Simulation summary

According to r2SCAN+D3(BJ), a 2D form of YHSe2 [P21/m] (layer count 1) has a formation enthalpy of -1.32 eV/atom.